First-principles data

r2SCANh predicts that CuS₁₆Sc₃₁Se₃₂ (C2/m) has a calculated VBM–CBM gap of 0.98 eV.
r2SCAN+rVV10 predicts that Cu2MgSiTe4 (I-42m) has a density of 5.23 g/cm³, an energy relative to the most stable decomposition products of 25 meV per atom and a cohesive energy of 3.43 eV/atom.
r2SCAN+rVV10 predicts that Ba5Sb4Te3 (C2/m) has a density of 5.25 g/cm³, an energy relative to the most stable decomposition products of 66 meV per atom, a cohesive energy of 3.93 eV/atom and a DOS at E_F of 0.09 per eV per atom.
r2SCAN+rVV10 predicts that Al₆Cu₄P₁₆S (Fd3̄m) has a modulus of rigidity of 36 GPa and a Young's modulus of 95 GPa.
r²SCAN predicts that B20 MnSi (P213) has a ΔE_f of -0.33 eV/atom. In experiments on it, the formation enthalpy is -60.7 kJ/mol (298 K).
r2SCANh predicts that N₅Ti₂W₃ (Cm) has a ΔE_f of -1.01 eV/atom.
HSE06 predicts that AuSc18Ga5O36 (P-3) has a volume per atom of 11.5 Å³/atom.
HSEsol gives SnO2 (Pbca) a calculated VBM–CBM gap of 3.28 eV. In experiments on SnO2 (rutile, P42/mnm), the band gap is 3.6 eV (single crystal).
the study of adsorption in the RPA (on RPBE's orbitals and structures) gives a (001) slab of Ga₂NbRh₃ (P4/nmm) (sites: 2) an E(top) − E(best other site) for H in the RPA of 0.14 eV.
r²SCAN predicts that K₂NiSe₄Sn (I4/mcm) has a ΔE_f of -0.82 eV/atom.
r²SCAN gives Al₈Cu₉Rh (R3̄m) a net spin moment of 0.00 μB per atom.
the study of doping limits (r2SCAN+rVV10, against HSE06's band edges) gives BSe (P-3m1) a p-type Fermi-level pinning energy above the valence-band maximum of -1.85 eV and an n-type doping limit (E_CBM − E_F) of 0.12 eV.
r²SCAN gives B₉Ru₁₄ (P6₃/mmc) a volume per atom of 10.8 Å³/atom.
r2SCAN+D4 gives Br₂Cl₆I₃Sb (P1̄) a net spin moment of 0.00 μB per atom.
r2SCAN+rVV10 gives As₄Li₂Na₄Pt (P4/mnc) a modulus of rigidity of 33 GPa and a Young's modulus of 81 GPa.
r2SCAN+rVV10 gives NaNiPtSi₃ (P3̄m1) a density of 5.71 g/cm³, an energy relative to the most stable decomposition products of 131 meV per atom, a cohesive energy of 4.79 eV/atom and a DOS at E_F of 0.19 per eV per atom.
r²SCAN gives Ta10C9 (C2/m) a density of 14.42 g/cm³, an energy relative to the most stable decomposition products of 2 meV per atom, a cohesive energy of 8.50 eV/atom and a DOS at E_F of 0.31 per eV per atom.
r2SCAN+rVV10 gives Cs2NaInCl6 (Fm-3m) a ΔE_f of -2.05 eV/atom.
r²SCAN gives As₈Zr₇ (Fm3̄m) a net spin moment of 0.00 μB per atom.
r²SCAN predicts that ordered Zn₃Ga₅.₅Al₁.₅Ge₃N₁₃ (P3) has a modulus of rigidity of 108 GPa and a Young's modulus of 272 GPa.
r²SCAN gives Al₄CrGa₂O₂₄SiV₄ (P1) a volume per atom of 11.9 Å³/atom.
r²SCAN gives CaKNi₄P₄ (P4/mmm) a ΔE_f of -0.72 eV/atom.
r²SCAN predicts that a (001) slab of N-Nb₂O₅ has an energy of adsorption of H₂O at a metal or metalloid ion site of -0.65 eV, an energy of adsorption of NH₃ at a metal or metalloid ion site of -0.86 eV and an adsorption energy difference (H₂O minus NH₃) at a metal or metalloid cation site of 0.21 eV.
r2SCANh gives Ba₄O₁₂TeZr₃ (R3m) a net spin moment of 0.00 μB per atom.
r2SCAN+U+rVV10 predicts that CuNO₃ (Cc) has a modulus of rigidity of 8 GPa and a Young's modulus of 23 GPa.
r2SCAN+rVV10 gives Bi₂MnO₁₄Se₂Te (P3̄1c) a ΔE_f of -1.14 eV/atom.
r²SCAN predicts that FeMo₁₂Si₃ (Pmmm) has a volume per atom of 14.6 Å³/atom.
r²SCAN gives TiW₄ (I4/mmm) a density of 16.40 g/cm³, an energy relative to the most stable decomposition products of 44 meV per atom, a cohesive energy of 7.35 eV/atom and a DOS at E_F of 0.48 per eV per atom.
HSE06 predicts that HfNa₂O₃ (C2/m) has a calculated direct gap E_g^dir of 6.38 eV.
r²SCAN gives In8Ga3N11 (Cmc21) a net spin moment of 0.00 μB per atom.
r2SCAN+U predicts that CuFe₃O₆ (R3) has a B_0 of 211 GPa.
r²SCAN predicts that ZrNi4Si2 (P42/mnm) has a net spin moment of 0.00 μB per atom.